{"formula": "tetragonal IrNiCuAlGa2", "sg": "I4mm, No. 107", "xc": "PBEsol", "formation energy [eV/atom]": -0.4}
{"formula": "PbMnBr4", "sg": "P2/m", "case": "sheet, 1 layer", "xc": "r2SCAN+rVV10", "formation energy [eV/atom]": -1.3}
{"formula": "orthorhombic Nb2N3", "sg": "Pnma, No. 62", "xc": "GAM", "remark": "doubtful: it includes the strain energy of another functional's geometry", "formation energy [eV/atom]": -0.2}
{"formula": "Ta2NiSi2", "sg": "C2/m", "xc": "PBEsol", "formation energy [eV/atom]": -0.7}
{"formula": "monoclinic PbCdI4", "sg": "C2/m, No. 12", "xc": "SCAN+rVV10", "remark": "doubtful: it includes the strain energy of another functional's geometry", "formation energy [eV/atom]": -0.9}
{"formula": "monoclinic MnNiSe3S", "sg": "Cm, No. 8", "xc": "GAM", "remark": "doubtful: it includes the strain energy of another functional's geometry", "formation energy [eV/atom]": 0.0}
{"formula": "InGa4As5", "sg": "Cm", "xc": "BEEF-vdW", "remark": "doubtful: it includes the strain energy of another functional's geometry", "formation energy [eV/atom]": -0.3}
{"formula": "YGa3Al2", "sg": "P-3m1", "xc": "LDA", "remark": "doubtful: it includes the strain energy of another functional's geometry", "formation energy [eV/atom]": -0.4}
{"formula": "monoclinic TaSn2S3Te2Se", "sg": "Cm, No. 8", "xc": "rev-vdW-DF2", "formation energy [eV/atom]": -0.5}
{"formula": "tetragonal ordered Cs0.5K1.5In3", "sg": "I4mm, No. 107", "xc": "PBEsol", "formation energy [eV/atom]": -0.1}
{"formula": "orthorhombic BaCo2Ga5", "sg": "Immm, No. 71", "xc": "HSE06", "remark": "doubtful: it includes the strain energy of another functional's geometry", "formation energy [eV/atom]": -0.2}
{"formula": "monoclinic Zn4Sn3SiP8", "sg": "C2, No. 5", "xc": "PET-MAD-S 1.6 (machine-learned potential)", "formation energy [eV/atom]": -0.3}